Simulation summary

We ran r2SCAN on Mn5Si3-type pentavanadium trisilicide and found that its one-dimensional r.m.s. amplitude of vibration of vanadium atoms at 0 K is 0.039 Å and its one-dimensional r.m.s. amplitude of vibration of silicon atoms at 0 K is 0.045 Å.

When Mn3Co2O8 [Pmn21, orthorhombic] is calculated with r2SCAN+U, the one-dimensional r.m.s. amplitude of vibration of cobalt atoms at 0 K is 0.040 Å, the one-dimensional r.m.s. amplitude of vibration of manganese atoms at 0 K is 0.035 Å and the one-dimensional r.m.s. amplitude of vibration of oxygen atoms at 0 K is 0.051 Å.

When Cr2NiB2 [Immm] is calculated with r2SCAN, the one-dimensional r.m.s. amplitude of vibration of chromium atoms at 0 K is 0.037 Å, the one-dimensional r.m.s. amplitude of vibration of nickel atoms at 0 K is 0.037 Å and the one-dimensional r.m.s. amplitude of vibration of boron atoms at 0 K is 0.055 Å.

We ran r2SCAN on BiLuO4 [C2/c, monoclinic] and found that its one-dimensional r.m.s. amplitude of vibration of lutetium atoms at 0 K is 0.030 Å, its one-dimensional r.m.s. amplitude of vibration of bismuth atoms at 0 K is 0.028 Å and its one-dimensional r.m.s. amplitude of vibration of oxygen atoms at 0 K is 0.057 Å.

When Sr3ZnON2 [P4/mmm] is calculated with r2SCAN, the one-dimensional r.m.s. amplitude of vibration of strontium atoms at 0 K is 0.040 Å, the one-dimensional r.m.s. amplitude of vibration of zinc atoms at 0 K is 0.044 Å, the one-dimensional r.m.s. amplitude of vibration of oxygen atoms at 0 K is 0.066 Å and the one-dimensional r.m.s. amplitude of vibration of nitrogen atoms at 0 K is 0.062 Å.

When ZrGa2-type Al2Ti is calculated with r2SCAN, the one-dimensional r.m.s. amplitude of vibration of titanium atoms at 0 K is 0.041 Å and the one-dimensional r.m.s. amplitude of vibration of aluminum atoms at 0 K is 0.049 Å.

When ordered Hf0.5Zr0.5O2 [I41md, tetragonal] is calculated with r2SCAN, the one-dimensional r.m.s. amplitude of vibration of hafnium atoms at 0 K is 0.028 Å, the one-dimensional r.m.s. amplitude of vibration of zirconium atoms at 0 K is 0.033 Å and the one-dimensional r.m.s. amplitude of vibration of oxygen atoms at 0 K is 0.055 Å.

When SrAc2H4S2 [I4/mmm] is calculated with r2SCAN, the one-dimensional r.m.s. amplitude of vibration of strontium atoms at 0 K is 0.043 Å, the one-dimensional r.m.s. amplitude of vibration of actinium atoms at 0 K is 0.030 Å, the one-dimensional r.m.s. amplitude of vibration of hydrogen atoms at 0 K is 0.148 Å and the one-dimensional r.m.s. amplitude of vibration of sulfur atoms at 0 K is 0.052 Å.

We ran r2SCAN on C16 NiZr2 [I4/mcm, tetragonal] and found that its one-dimensional r.m.s. amplitude of vibration of zirconium atoms at 0 K is 0.040 Å and its one-dimensional r.m.s. amplitude of vibration of nickel atoms at 0 K is 0.045 Å.

We ran r2SCAN on inverse spinel magnesium gallate [P4122, tetragonal] and found that its one-dimensional r.m.s. amplitude of vibration of magnesium atoms at 0 K is 0.047 Å, its one-dimensional r.m.s. amplitude of vibration of gallium atoms at 0 K is 0.035 Å and its one-dimensional r.m.s. amplitude of vibration of oxygen atoms at 0 K is 0.050 Å.

When MnFeS2 [P-4m2] is calculated with r2SCAN+rVV10, the one-dimensional r.m.s. amplitude of vibration of manganese atoms at 0 K is 0.050 Å, the one-dimensional r.m.s. amplitude of vibration of iron atoms at 0 K is 0.050 Å and the one-dimensional r.m.s. amplitude of vibration of sulfur atoms at 0 K is 0.054 Å.

When BaC4O4 [I4/mcm] is calculated with r2SCAN, the one-dimensional r.m.s. amplitude of vibration of barium atoms at 0 K is 0.039 Å, the one-dimensional r.m.s. amplitude of vibration of carbon atoms at 0 K is 0.057 Å and the one-dimensional r.m.s. amplitude of vibration of oxygen atoms at 0 K is 0.068 Å.

When Y5N [R-3m, rhombohedral] is calculated with r2SCAN, the one-dimensional r.m.s. amplitude of vibration of yttrium atoms at 0 K is 0.042 Å and the one-dimensional r.m.s. amplitude of vibration of nitrogen atoms at 0 K is 0.062 Å.

We ran r2SCAN+U on inverse spinel copper(II) ferrite [Imma, orthorhombic] and found that its one-dimensional r.m.s. amplitude of vibration of copper atoms at 0 K is 0.040 Å, its one-dimensional r.m.s. amplitude of vibration of iron atoms at 0 K is 0.039 Å and its one-dimensional r.m.s. amplitude of vibration of oxygen atoms at 0 K is 0.054 Å.

We ran r2SCAN+U on wolframite-type iron orthoniobate and found that its one-dimensional r.m.s. amplitude of vibration of iron atoms at 0 K is 0.039 Å, its one-dimensional r.m.s. amplitude of vibration of niobium atoms at 0 K is 0.032 Å and its one-dimensional r.m.s. amplitude of vibration of oxygen atoms at 0 K is 0.054 Å.

We ran r2SCAN+U on NiGeTeO6 [P-31c, trigonal] and found that its one-dimensional r.m.s. amplitude of vibration of nickel atoms at 0 K is 0.041 Å, its one-dimensional r.m.s. amplitude of vibration of germanium atoms at 0 K is 0.033 Å, its one-dimensional r.m.s. amplitude of vibration of tellurium atoms at 0 K is 0.028 Å and its one-dimensional r.m.s. amplitude of vibration of oxygen atoms at 0 K is 0.050 Å.